| Crystal | Space group | System | Theory | Remark | Result |
|---|---|---|---|---|---|
| w-AlN | - | iron-for-aluminum substitution, q = -1, S = 4/2, without phonon–carrier scattering, n_def = 1×10²⁰ cm⁻³ | r²SCAN + T-matrix and Boltzmann transport | this method missed its lab check on dopants that give free carriers; the defect's scattering is probably a little low; leaves out scattering by the defect's spin or reorientation | mean phonon-defect scattering rate (2 THz) 0.64 ns⁻¹; mean phonon-defect scattering rate (3 THz) 12 ns⁻¹; mean phonon-defect scattering rate (4 THz) 270 ns⁻¹; mean phonon-defect scattering rate (6 THz) 110 ns⁻¹; mean phonon-defect scattering rate (8 THz) 86 ns⁻¹; mean phonon-defect scattering rate (12 THz) 100 ns⁻¹ |
| cubic Al3Sc | No. 221 | aluminum-on-scandium-site plus scandium monovacancy pair | DFT-r2SCAN | not checked against measurements | binding energy (positive if they attract) (Sc vacancy and Al on Sc's site) 0.01 eV |
| free pair of neutral gallium and tungsten atoms | - | lowest electronic state found, unrestricted calculation | scalar-relativistic r²SCAN | - | expectation value of S² (0.8 Å apart) 0.76; expectation value of S² (0.9 Å apart) 0.76; expectation value of S² (1 Å apart) 0.76; expectation value of S² (1.1 Å apart) 3.78; expectation value of S² (1.2 Å apart) 3.78; expectation value of S² (1.3 Å apart) 3.78 |
| amorphous 3:1:1 indium-gallium-zinc oxide | - | O atom (bonded to 2 In and 2 Ga; 2.77 Å from the defect) at interstitial H (charge -1; as H on metal; nearest metals Zn at 1.7 Å, In at 1.9 Å, In at 3.0 Å, In at 3.3 Å and Ga at 3.4 Å) | HSE06 on r²SCAN geometries | such values missed their lab check; a learned potential made the glass; usually not the lowest form at this charge | quadrupole coupling C_Q of ¹⁷O 3.41 MHz |
| gaseous toluene | - | - | PBE0-D3(BJ)//ωB97X-D3(BJ) | - | vertical ionization energy 8.78 eV; adiabatic ionization energy 8.58 eV |
| ring species cyclo[C(CH2CH3)(Si)CHCHCHCH] adsorbed on Si-terminated IrSi(011), axes ordered b < a < c | - | - | rev-vdW-DF2 | - | shortest bond from adsorbate Si to surface Ir 2.32 Å; shortest bond from adsorbate Si to surface Si 2.75 Å; shortest bond from adsorbate C to surface Si 1.96 Å; longest C-C bond length within the adsorbate 1.57 Å; C-Si bond length within the adsorbate 1.98 Å |
| low-density a-InGaZnO4 model with ρ = 5.24 g·cm⁻³ | - | O atom (bonded to 1 In and 2 Ga; 2.59 Å from the defect) at interstitial H (charge -1; as H on metal; nearest metals In at 1.7 Å, Ga at 2.7 Å, Zn at 3.0 Å, Zn at 3.3 Å and Ga at 3.5 Å) | DFT-r2SCAN | such values missed their lab check; a learned potential made the glass; usually not the lowest form at this charge | quadrupole coupling C_Q of ¹⁷O 6.13 MHz; field-gradient asymmetry η 0.34 |
| GaBr + O channel of gas-phase GaOBr dissociation | - | - | PBE0-D3(BJ)//ωB97X-D3(BJ) | not checked against measurements | bond dissociation energy at 0 K 2.98 eV |
| gaseous P(vinyl) | - | name: vinylphosphorus | ωB97M-V//ωB97X-D3(BJ) | - | ground-state spin multiplicity 1 |
| alpha-Al2O3 | R-3c | Si on Al's site next to a vacancy of Al, charge +1, spin 3/2, about C3 symmetry, nucleus: Al with 6 O at 1.82 to 2.00 Å, 1.93 Å from the atom with the most spin, mean of 3 alike | DD-PBE0 on HSE06 geometries | the ground state is unsure | quadrupole coupling eQVzz/h of ²⁷Al 3.56 MHz; net spin on the atom (in its Voronoi cell) -0.007 electrons |
| the reaction Ir(MeCp)(cod)* → Ir(cyclo[CCH2CH2CHCHCH2CH2CH])(MeCp)* + H* on Ir(111) precovered with 0.6 (MeCp) per nm² | - | 1.61 nm² cell, cod: 1,5-cyclooctadiene | harmonic transition-state theory on rev-vdW-DF2 | this method missed its lab check on clean surfaces' barriers; any barrier to entering the layer is left out; may be too fast, as any rise to the separated fragments isn't counted | log10 of the reaction probability per collision from the gas (300 °C, if the layer doesn't block it) -0.1 |
| clean Mo(110) | - | Mo(CO)6 adsorbed on a full inhibitor layer of methanesulfonic acid (bound by MeSO3H → CH3SO3* + ½ H2; 5.9 per nm²), less one molecule per cell,, 1.54 nm² of surface per supercell | r²SCAN+rVV10 | the reference layer relaxed to a lower form | shortest distance from the molecule's O to an inhibitor's H 2.54 Å; height of the precursor's Mo above the undisturbed layer's top heavy atom 3.3 Å; net Bader charge of the adsorbed molecule -0.21 e |
| diffusion of the Co vacancy along the Σ9 (221)[1-10] symmetric tilt grain boundary in fluorite CoSi2 | - | - | DFT-r2SCAN | not checked against measurements | migration barrier (along [1-10]) 1.11 eV; migration barrier (along [11-4]) 2.16 eV; migration barrier in the easiest direction minus the bulk's -1.52 eV; migration barrier in the easiest direction minus the bulk's, plus the segregation energy -2.26 eV |
| pristine TiN(100) | - | tetrakis(ethylmethylamido)hafnium adsorbed, 1.16 nm² of surface per supercell | transition-state theory on rev-vdW-DF2//r²SCAN+rVV10 | not checked against measurements; crowded by its periodic images | Arrhenius activation energy of molecular desorption (250 °C) 2.22 eV; log10 of the rate constant of molecular desorption in s⁻¹ (150 °C) -1.8; log10 of the rate constant of molecular desorption in s⁻¹ (250 °C) 3.3; log10 of the rate constant of molecular desorption in s⁻¹ (350 °C) 6.7; log10 of the rate constant of molecular desorption in s⁻¹ (450 °C) 9.1 |
| gas-phase reaction BCl2(acac) → BCl2 + acac | - | acac: acetylacetonato | a collision-limit estimate on CCSD(T)//PBE0-D3(BJ) | not checked against measurements | log10 of an upper bound on the high-pressure rate constant in s⁻¹ (200 °C) -40.0; log10 of an upper bound on the high-pressure rate constant in s⁻¹ (300 °C) -29.4; log10 of an upper bound on the high-pressure rate constant in s⁻¹ (400 °C) -21.9 |
| gas-phase dissociative electron attachment e⁻ + HfCp2Br → HfCpBr + Cp⁻ | - | - | ωB97M-V//ωB97X-D3(BJ) | not checked against measurements; a ground state's spin is unsure; spin-contaminated | thermochemical threshold energy at 0 K 2.78 eV |
| Ge dangling bond with two Ge back bonds and one O back bond near the Ge(001)/HfO2 interface after Cl addition | - | 0.3 Å above the lower Ge(001)/HfO2 interface, in the Ge, interface 2 | DFT-HSE06 | one site in one model; the site was built around H, so may be tight; a lower structure may be missing; not checked against measurements | passivation reaction energy (negative if exothermic) exchanging atoms with Cl2 molecules (Fermi level at mid-gap of Ge) -0.59 eV; passivation reaction energy (negative if exothermic) from HCl, releasing 1/2 H2 (Fermi level at mid-gap of Ge) 0.39 eV |
| excess fluorine atom in a-Ta2N | - | energetically most favourable site in one cell, with tantalum neighbours 2.15, 2.19 and 2.26 Å away, ZPVE omitted | PBEsol on rescaled r²SCAN geometries | not checked against measurements; a learned potential made the glass | solution energy at the most stable site (per atom, from F2 gas) -3.19 eV |
| free-standing monolayer 1T-SnS2 | - | - | dielectric-dependent range-separated hybrid r²SCAN | - | calculated band gap 3.58 eV |
| reaction Ti(CH3NCH2)(N(CH3)2)* → Ti(N(CH3)2)* + CH3NCH2* on Si/Ti-terminated C54-TiSi2(131) (axes a < b < c) | - | - | rev-vdW-DF2 | this method puts whole depositions too far uphill | reaction energy (each species adsorbed separately) 0.89 eV |
| zinc-blende InP | - | vanadium-for-indium substitution, best-case growth conditions for incorporation, μ_V = -1.57 eV and μ_In = -0.46 eV with the elemental standard states as zero | r²SCAN+rVV10 with HSE06 band edges | not checked against measurements | formation energy with Fermi level at valence band top (charge +1) 1.37 eV; formation energy with Fermi level at valence band top (charge 0) 1.43 eV; formation energy with Fermi level at valence band top (charge -1) 3.04 eV; formation energy with Fermi level in mid gap 1.43 eV |
| wurtzite AlN with La on 16.7% of the cation sites | - | (0001) film at +2% biaxial strain, one quasi-random Al40La8N48 cell | r²SCAN+rVV10 | - | mean Bader charge of Al 2.48 e; mean Bader charge of La 1.82 e; mean Bader charge of N -2.37 e |
| cleavage of the Si–Si bond in the Si cluster model SiH(SiH3)2-SiH3 by HF in water | - | 3 extra explicit H2O, [etchant] = 1 M, direct route, no adduct | LC-ωPBE-D3(BJ)/SMD//B3LYP-D4 | this method missed its lab check | Gibbs energy of the reactant complex relative to the separated reactants (25 °C) 30.4 kJ/mol; Gibbs energy of the transition state relative to the separated reactants (Si-F forms, Si-Si breaks and 3 H transfers, 25 °C) 132.0 kJ/mol; Gibbs energy of the product complex relative to the separated reactants (25 °C) -24.2 kJ/mol |
| C in fcc Rh: grain-boundary diffusion, Σ9 (221)[1-10] symmetric tilt | - | - | RPBE | the same calculation in r2SCAN missed its lab check | segregation energy from its most stable site in bulk Rh (negative if bound) -0.49 eV |